A titanium-on-calcium substitution (Ti_Ca) in sodalite-type Ca4Al6O13 (1-in-8 replacement) was studied in hybrid DFT (HSE06), where its computed largest gap near EF equals 4.333 eV, its computed energy separation between the highest filled and lowest empty states equals 1.244 eV, its net spin magnetisation per cell equals 2 Bohr magnetons and its highest spin moment of any atom equals 1.671 Bohr magnetons. Within r²SCAN+SOC, the (110) facet of orthorhombic WSnS3Se (#44) (d_slab = 15.3 Å) is found to have a specific surface energy of 0.26 J/m2. Within hybrid DFT (HSE06), the (10-10) surface of Sc3ZnAl3Ge2 (P-62m) (5.9 Å film) is found to have a mean density of states in a window of roughly ±0.2 eV centred on EF of 0.288 states/eV per atom. The (11-20) facet of hexagonal Ta2CN (#187) (d_slab = 6.0 Å) was studied in DFT (r2SCAN), where its workfunction equals 4.53 eV.